[DD-PBE0] hydrogen interstitial defect in amorphous In-Si-Zn oxide of metal composition In:Si:Zn = 3:1:2, sample size 18 (sites that can act as electron traps), Fermi level at EC (remark: a learned potential made the glass; not checked against measurements): proportion of sites with a stable charge of +1 = 72 %, proportion of sites with a stable charge of -1 = 28 %
[HSE06 on r2SCAN geometries] amorphous InGaZnO_x (In/Ga/Zn molar ratio 1/4/1), O atom (bonded to 1 In and 2 Ga; 3.76 Å from the defect) at an O vacancy (charge +2; the missing O was bonded to 1 In and 2 Ga; nearest metals In at 1.8 Å, Ga at 2.2 Å, Ga at 2.5 Å, In at 3.2 Å and Ga at 3.5 Å) (remark: such values missed their lab check; a learned potential made the glass; includes a lasting rearrangement of the glass): C_Q (e²qQ/h) of ¹⁷O = 6.31 MHz
[DD-PBE0 on HSE06 geometries] diamond cubic Si, pair made of In at a substitutional site and Pt at a substitutional site, charge 0, spin 1/2, about Cs symmetry, nucleus: Si with 4 Si at 2.34 to 2.36 Å, 6.13 Å from the atom with the most spin, mean of 2 alike: ∫(ρ↑ − ρ↓) dV over the atom's Voronoi cell = 0.036 electrons
[r2SCAN] rhombohedral perovskite AlLaO3, pair made of La-site Ca and Al-site Si, charge 0, C1 symmetry, atom: the defect's Si, with 6 O as neighbours: ωE (stiffest axis, all other atoms clamped) = 490 cm-1, Einstein wavenumber along the intermediate principal axis (all other atoms fixed) = 487 cm-1, ν̃_E (softest axis, all other atoms fixed) = 475 cm-1
[r2SCAN+rVV10] polar orthorhombic (Pca21) Hf0.25Zr0.75O2 with Ca on 3.12% of the cation sites and compensating vacancies on 1.56% of the O sites, stress-free, one quasi-random Zr24Hf7CaO63 cell, uniform polarization reversal with the polar and spacer layers swapping roles (remark: this method missed its lab check; real films switch at far lower fields): intrinsic Ec from the steepest slope of the path (forward) = 8.9 MV/cm, intrinsic Ec from the steepest slope of the path (backward) = 8.9 MV/cm
[PBEsol] a single Pd adatom on Os(0001) (remark: the same calculation in r2SCAN+rVV10 missed its lab check on barriers): hopping barrier along the easiest diffusion direction = 0.211 eV
[r2SCAN] monoclinic HfO2, pair made of Hf-site Ti and interstitial O, q = +1, point group C1: bond length r(O–O) in the defect center = 1.389 Å, total spin moment m_spin = 1 μB
[r2SCAN+rVV10] otherwise clean InN(10-10) surface, reaction H2O(g) + CH3* → OH* + CH4(g) (exchange with a surface group; the molecule's H atom bonds to the surface group's C atom, and the rest of the molecule stays on the surface) at a surface In atom, with an H-terminated N neighbour, 1.61 nm² supercell (remark: not checked against measurements): E_ads before reaction (negative = bound) = -0.91 eV, reaction energy with both reactants and products at infinite separation = -0.77 eV, ΔE_rxn from the separated reactants to the adsorbed products, prior to desorption = -1.05 eV, energy cost of desorbing the gaseous product from the surface = 0.28 eV